Computed values

crystal	space group	system	method	remark	result
reaction [Ir(OH)<sub>3</sub>(H<sub>2</sub>O)<sub>3</sub>]⁺(aq) ⇌ [Ir(OH)<sub>4</sub>(H<sub>2</sub>O)<sub>2</sub>](aq) + H⁺(aq)	-	-	r2SCAN-D4/SMD//B3LYP-D4 with 12 explicit outer waters	the same calculation in ωB97M-V/SMD missed its lab check; the method's mean absolute error on like measurements is 2.6 log units	pKa (25 °C) 2.3
an isolated pair of neutral H and V atoms	-	lowest electronic state found, spin-unrestricted	scalar-relativistic r2SCAN	-	number of unpaired electrons (n<sub>α</sub> − n<sub>β</sub>) at r = 0.05 Å 6; number of unpaired electrons (n<sub>α</sub> − n<sub>β</sub>) at r = 0.07 Å 6; number of unpaired electrons (n<sub>α</sub> − n<sub>β</sub>) at r = 0.1 Å 6; number of unpaired electrons (n<sub>α</sub> − n<sub>β</sub>) at r = 0.125 Å 6; number of unpaired electrons (n<sub>α</sub> − n<sub>β</sub>) at r = 0.15 Å 6; number of unpaired electrons (n<sub>α</sub> − n<sub>β</sub>) at r = 0.2 Å 4
electron-impact ion-pair formation from gas-phase RhCl(CO)<sub>3</sub> producing RhCl(CO)<sub>2</sub>⁻ and CO⁺	-	-	r2SCAN-D4//ωB97X-D3(BJ)	not checked against measurements	thermochemical reaction threshold ΔE(0 K) 12.89 eV
fourth intermediate in the aqueous cleavage of the Si-N bond of Si(NHSiH3)F2-NHSiH3 (a cluster model of silicon nitride) by HF2⁻	-	3 further explicit waters, etchant at 1 mol/L, associative path; at this point: adduct	ωB97M-V/SMD//B3LYP-D4	-	WBI(Si–N_leaving) 0.41; intrinsic atomic orbital partial charge on the central silicon atom 1.92 e; IAO atomic charge on the departing N atom -0.94 e
rhodium (Rh)	Fm-3m	free-standing 0.95 nm thick (100) film, 5 monolayers, 300 K, transport along [001]	r2SCAN meta-GGA	not checked against measurements	ballistic-limit G/W (chemical potential shift Δμ = -0.2 eV) 24.3 G₀/nm; ballistic-limit G/W (chemical potential shift Δμ = -0.1 eV) 23.3 G₀/nm; ballistic-limit G/W (chemical potential shift Δμ = +0.1 eV) 24.3 G₀/nm; ballistic-limit G/W (chemical potential shift Δμ = +0.2 eV) 24.1 G₀/nm
α-cristobalite SiO2(101) with 4.9 F per nm²	-	etch step (*O)2SiF2 + CF2(g) → (*O)SiF2-CF2-*O (CF2 inserting into the Si-O back bond; once the site has reacted with 1 HF), 1.63 nm² cell	HSE06-D3(BJ)//r2SCAN+rVV10 with a ωB97M-V cluster correction	r2SCAN+rVV10 missed its lab check on barriers	barrier height ΔE‡ above the adsorbed pre-reaction complex 0.75 eV; energy of the transition state with respect to the infinitely separated reactants 0.56 eV; back-reaction barrier 1.09 eV; effective barrier (largest energy rise from an earlier to a later state along the pathway) 0.75 eV
monoclinic (P21/c) Hf0.5Zr0.5O2 with Sc on 6.25% of the cation sites and compensating vacancies on 1.56% of the O sites	-	clamped to the polar phase's (001) plane at 0% biaxial strain, in its own lowest orientation, one quasi-random Hf15Zr15Sc2O63 cell	r2SCAN meta-GGA	not checked against measurements	average clamped static dielectric constant 18.6; out-of-plane static permittivity at fixed strain, long axis along the film normal and twofold axis in plane 15.9; tr(ε<sub>∞</sub>)/3 4.68; smallest principal value of ε<sub>r</sub>^S (static) 15.6; middle principal static relative permittivity at fixed strain 20.1; largest principal static relative permittivity ε^S 20.2
wurtzite GaN with Zn on 8.33% of the cation sites and Zr on 8.33% of the cation sites	-	stress-free, one quasi-random Ga40Zn4Zr4N48 cell, uniform polarization reversal through the layered hexagonal structure	DFT-LDA	not checked against measurements	ferroelectric switching energy barrier 355.8 meV per formula unit; energy of the polarization-reversed state with respect to the starting state, for a fixed dopant arrangement -0.5 meV per formula unit; half of the polarisation reversal 2P_s along the c-axis 128.8 μC/cm2
scandium trialuminide (Al<sub>3</sub>Sc)	Pm-3m	free-standing 1.89 nm thick (111) film, slab of 8 atomic layers, ordered N adlayer (3.5 atoms/nm²) on the top surface	RPBE on rescaled r2SCAN geometries	not checked against measurements	adsorption energy per N atom relative to ½ N<sub>2</sub> (negative = bound, no ZPE) -0.95 eV
hydroxylated α-phase Al<sub>2</sub>O<sub>3</sub>(0001) with 15.3 bridging OH per nm², after replacing 0.7 OH per nm² with Cl	-	1.37 nm² surface cell	r2SCAN+rVV10	-	valence band maximum of the slab relative to vacuum -6.13 eV; lowest empty electronic level of the slab, measured from vacuum -0.77 eV
Mo vacancy on Si-terminated A15 Mo3Si(210)	-	lowest-energy termination, no surface reconstruction	RPBE	not checked against measurements; this ideal face wouldn't be stable in equilibrium	effective formation energy (stoichiometric bulk reference, 300 °C) -0.28 eV
bcc Mo(110) / 45.5 O atoms per nm² / hcp Ru(0001) junction	-	from bottom to top, interface supercell of 14:15 surface cells, strain no more than 1.4%, close-packed rows 11° off those of the crystal before	PBEsol + Landauer transport	the same calculation in r2SCAN missed its lab check on sharp joins of pure metals; an idealized interface; its magnetic state is unsure; a lower structure may exist	resistance-area product 6.45 fΩ m²; average probability that an electron coming from the lower Mo is reflected 88.6 %; mean electron reflectance for downward incidence from the upper Ru 91.6 %; Landauer conductance per unit cross-sectional area 0.1397 ×10¹⁵ S/m²
bare W(110)	-	tricarbonyl(cycloheptatriene)molybdenum adsorbed on a full inhibitor layer of acetylacetone (enol) (bound by Hacac → C5H7O2* + ½ H2; 2.7 per nm²), less one molecule per cell,, 1.48 nm² cell	r2SCAN+rVV10	-	shortest distance from the molecule's C to the surface's W 2.11 Å; shortest distance from the molecule's Mo to the surface's W 2.78 Å; h(Mo) of the precursor above the uppermost heavy atom of the unperturbed layer -0.9 Å; Bader net charge of the adsorbate -2.43 e
amorphous gallium-zinc oxide (1:5 Ga:Zn)	-	O atom (bonded to 1 Ga and 3 Zn; 3.67 Å from the defect) at an O vacancy (charge +2; the missing O was bonded to 4 Zn; nearest metals Zn at 2.4 Å, Zn at 2.5 Å, Zn at 2.5 Å, Zn at 2.7 Å and Zn at 3.6 Å)	LAK on r2SCAN geometries	such values missed their lab check; a learned potential made the glass	C_Q (e²qQ/h) of ¹⁷O -2.46 MHz
amorphous InGaZnO4 (cooled at 3 K/ps)	-	O atom (bonded to 1 In, 1 Ga and 1 Zn at 1.82 to 2.05 Å), defect-free, quenched sample 8	r2SCAN with semicore states	such values missed their lab check; a learned potential made the glass	C_Q (e²qQ/h) of ¹⁷O 5.62 MHz
MoF* dissociation to Mo* and F* on the Mo(111) surface	-	-	r2SCAN+rVV10//rev-vdW-DF2	the same calculation in rev-vdW-DF2 missed its lab check	intrinsic activation energy of the surface step, from the adsorbed reactant 0.60 eV
reaction of aqueous HF<sub>2</sub>⁻ with Si(SiH<sub>3</sub>)<sub>3</sub>-Cl (a cluster model of Si after halogen etching) that breaks the Si-Cl bond	-	3 more waters included explicitly, 1 mol dm⁻³ etchant, proceeds directly with no adduct	DLPNO-CCSD(T)/CBS//B3LYP-D4 plus ωB97M-V/SMD solvation	this method missed its lab check; rough, as its top isn't a saddle	ΔG‡ at 25 °C (maximum rise in G from the reactants or any prior on- or off-path minimum) 63.7 kJ mol⁻¹; log10 of the pseudo-first-order Eyring rate constant per bond in s⁻¹ at 25 °C and 1 mol/L etchant 1.6
β-Si3N4(0001) with 6.0 OH and 6.0 NH per nm², carrying the product of O-H* + MoO2(acac)2 → O-MoO2(acac)* + Hacac	-	reaction MoO2(acac)* + H2 → MoHO(OH)(acac)*, supercell area 1.50 nm², p<sub>gas</sub> = 10 Pa	transition-state theory on r2SCAN+rVV10	not checked against measurements; the product can fall back, so it assumes a further step that takes 1 s; the slab has a lower form; with estimated vibrations	log10 of the net rate per site in s⁻¹ at 150 °C, ignoring competing reactions -17.3; log10 of the net rate per site in s⁻¹ at 250 °C, ignoring competing reactions -16.2; log10 of the net rate per site in s⁻¹ at 350 °C, ignoring competing reactions -15.5; log10 of the net rate per site in s⁻¹ at 450 °C, ignoring competing reactions -14.9
the aqueous cleavage of the Si-Si bond of Si(OH)-Si under the dimer of a nine-atom cage cut from Si(100) and capped with H (a cluster model of silicon) by OH⁻	-	3 further explicit waters, etchant at 1 mol/L, associative path	PBE0-D3(BJ)/SMD//B3LYP-D4	this method missed its lab check; the change with temperature is unreliable	log10 of the pseudo-first-order Eyring rate constant per bond in s⁻¹ at 80 °C and 1 mol/L etchant 3.8
wurtzite-structure AlN containing 8.33 at.% magnesium and 8.33 at.% zirconium relative to total cations	-	(0001) thin film under -3% biaxial strain, one quasirandom Al<sub>40</sub>Mg<sub>4</sub>Zr<sub>4</sub>N<sub>48</sub> supercell	r2SCAN meta-GGA	not checked against measurements	static dielectric tensor component ε<sub>11</sub> = ε<sub>22</sub> at constant strain (3 ∥ c) 8.32; static dielectric tensor component ε<sub>33</sub> at fixed strain 10.35
atomic H adsorbed on Ir(111) precovered with 3.9 CH per nm²	-	1.03 nm² cell	RPBE//rev-vdW-DF2	the same calculation in rev-vdW-DF2 missed its lab check on clean surfaces	formation energy relative to H<sub>2</sub>(g) -0.29 eV; weakening of adsorption relative to the clean surface (positive if weaker) 0.09 eV
Cl substituting for Si at the coincidence interface of tetragonal MoSi2(110) with N-terminated TiN(111)	-	substituting for Si 1.1 Å from the interface plane, one solute atom per 0.71 nm², matched at 4:9 surface cells, rotated by 0.1°, TiN strained by 0.9% and 0.6%	r2SCAN meta-GGA	not checked against measurements; an idealized interface, with no sites tried inside the TiN; the solute relaxes over 1 Å off that site	segregation energy E<sub>seg</sub> (zero: solute substituting in bulk MoSi<sub>2</sub>, negative: bound) -2.92 eV
CH<sub>3</sub>CH<sub>2</sub>C(O)CHCHCHCH adsorbed on the Ru (0001) facet	-	-	rev-vdW-DF2	-	smallest bond length between C of the adsorbate and Ru of the surface 2.06 Å; smallest bond length between H of the adsorbate and Ru of the surface 1.96 Å; smallest bond length between O of the adsorbate and Ru of the surface 2.07 Å; r<sub>max</sub>(C–C), adsorbate-internal bonds 1.53 Å; C–H bond length in the adsorbate 1.15 Å; C–O bond length in the adsorbate 1.31 Å
wurtzite Al0.75Sc0.25N with Si on 6.25% of the cation sites and compensating vacancies on 2.08% of the cation sites	-	stress-free, one quasi-random Al32Sc12Si3N48 cell, lowest unconstrained path found for polarization reversal in 48 formula units	HSE06 on r2SCAN+rVV10 geometries	not checked against measurements	ferroelectric switching energy barrier 65.8 meV per formula unit